* magnesium cadmium zinc oxide (MgCdZn2O4) in No. 121, neutral Mg-on-Zn antisite (MgZn), 32-atom supercell, elemental reference states: SCAN (remark: doubtful: it includes the strain energy of another functional's geometry) defect formation energy -2.6 eV
* Mg2CdHgSe4 in Cm, (010) surface, 8.6 Å film: hybrid DFT (HSE06) ionization potential (IP) 6.5 eV
* gold mercury oxide (Au2HgO4) in No. 88: MACE-MPA-0 (machine-learned potential) enthalpy of formation -0.3 eV/atom
* barium calcium selenide (BaCa3Se4) in No. 123, (110) facet, 6.1 Å thin film: hybrid DFT (HSE06) E_surf 0.3 J m-2
* calcium vanadium oxide (CaV2O5) in No. 59, S substituting for O (S_{O}) (next to 1 V), substitution level 1/20: vdW-DF-cx (remark: not the ground state; doubtful) calculated widest gap in the density of states around E_F 1.189 eV
* RhCo4Pt3 in C2/m, (010) surface, 5.3 Å film: DFT (PBEsol) E_surf 2.5 J m-2
* Pb2RuBiO6 in P21/c, (001) surface, 12.5 Å film: DFT (LDA) (remark: not the ground state; doubtful) vacuum work function 4.1 eV
* rock-salt CrN in Fm-3m, Ir substituting for Cr, 1 in 16: DFT (LDA) (remark: not the ground state; doubtful: it includes the strain energy of another functional's geometry) ΔE_sub 3.8 eV